bare monoclinic ZrO2(-111), surface Zr atom (bonded to 6 O, and to Cl of the adsorbate; 1.1 Å below the adsorbate-free surface's top heavy atom; one of 2 alike) beside intact adsorbed AlCl3, coverage 0.75 per nm² by HSE06 ΔSCF on r²SCAN+rVV10 geometries (remark: its lab check passed, but had no case like this; at best metastable, as a reacted form is lower; less sure for a transition metal in a compound) -> core-level Zr 3d5/2 binding-energy shift (relative to the substrate's own line) 0.16 eV